{"compound": "Ba2Pt6GeB", "space_group": "R-3m", "method": "r²SCAN", "remark": "metallic, and in good metals electrons carry most of the heat", "K/μ": 4.47, "compressional wave velocity [km/s]": 3.53, "transverse speed of sound [km/s]": 1.47, "Debye-averaged speed of sound [km/s]": 1.66, "ΘD [K]": 184, "minimum lattice thermal conductivity [W m⁻¹ K⁻¹]": 0.50}